non-crystalline Al2O3 layer over a non-crystalline InGa3Zn2O8 underlayer, O atom (bonded to 1 H at 0.98 Å, 1 Ga at 1.91 Å and 1 Zn at 2.04 Å; bonded to the added H; 1.6 Å into the amorphous InGa3Zn2O8 from the interface) at Sn on Ga's site with added H (charge 0; 1.1 Å into the amorphous InGa3Zn2O8 from the interface) in a stack; HSE (remark: one small model of the interface); intrinsic-atomic-orbital (IAO) charge of O (ground state) -0.89 e
non-crystalline Al2O3 layer over a non-crystalline InGaZnO4 underlayer, O atom (bonded to 1 S at 1.62 Å and 2 Al at 1.81 to 1.95 Å; bonded to the added S; 3.8 Å into the amorphous Al2O3 from the interface) at an O vacancy with added S (charge +4; 5.3 Å into the amorphous Al2O3 from the interface) in a stack; HSE (remark: one small model of the interface; includes a wider rearrangement of the stack; atoms move off their sites); intrinsic-atomic-orbital (IAO) charge of O (ground state) -0.73 e
amorphous HfO2 on amorphous In2O3, O atom (bonded to 3 In at 2.06 to 2.28 Å; 3.4 Å from the defect's centre; 5.4 Å into the amorphous In2O3 from the interface) at Al on In's site with added H (charge +1; 3.5 Å into the amorphous In2O3 from the interface) in a stack; HSE (remark: one small model of the interface; includes a wider rearrangement of the stack); intrinsic-atomic-orbital (IAO) charge of O (ground state) -0.83 e
SiO2 on Si(001) (model 3), added O atom (bonded to 2 Si at 1.64 to 1.65 Å with an angle of 135°; 1.7 Å into the Si from the interface) at a regular Si-Si bond with added O (charge 0; 1.5 Å into the Si from the interface) in a stack; HSE (remark: one small model of the interface); intrinsic-atomic-orbital (IAO) charge of O (ground state) -0.91 e
non-crystalline HfO2 layer over a non-crystalline InGa3Zn2O8 underlayer, O atom (bonded to 2 Ga at 1.81 to 1.88 Å and 1 Zn at 1.93 Å; 3.2 Å from the defect's centre; 5.6 Å into the amorphous InGa3Zn2O8 from the other interface) at an O vacancy with added N (charge -1; 6.2 Å into the amorphous InGa3Zn2O8 from the interface) in a stack; HSE (remark: one small model of the interface; includes a wider rearrangement of the stack); intrinsic-atomic-orbital (IAO) charge of O (ground state) -0.93 e
non-crystalline Hf0.5Zr0.5O2 layer over a non-crystalline SiO2 underlayer, O atom (bonded to 2 Si at 1.70 to 1.73 Å and 1 Zr at 2.27 Å; 3.7 Å from the defect's centre; 0.1 Å into the amorphous Hf0.5Zr0.5O2 from the interface) at an O vacancy (charge +2; 3.1 Å into the amorphous SiO2 from the interface) in a stack; HSE (remark: one small model of the interface; includes a wider rearrangement of the stack); intrinsic-atomic-orbital (IAO) charge of O (ground state) -0.89 e
HfO2 on Si(001), O atom (bonded to 3 Hf at 2.00 to 2.12 Å; 2.6 Å from the defect's centre; 3.8 Å into the amorphous HfO2 from the interface) at an O vacancy (charge 0; 3.2 Å into the amorphous HfO2 from the interface) in a stack; HSE (remark: one small model of the interface); intrinsic-atomic-orbital (IAO) charge of O (ground state) -0.71 e
non-crystalline ZrO2 layer over a non-crystalline Al2O3 underlayer, O atom (bonded to 1 Al at 1.77 Å and 2 Zr at 1.96 to 2.62 Å; 1.5 Å from the defect's centre; 0.3 Å into the amorphous ZrO2 from the interface) at an O vacancy (charge +2; 1.1 Å into the amorphous Al2O3 from the interface) in a stack; HSE (remark: one small model of the interface); intrinsic-atomic-orbital (IAO) charge of O (ground state) -0.83 e